Task: estimate the DFT-r2SCAN result for KTb2CuTe4 (Cmcm).
Answer: volume per atom 31.6 Å³/atom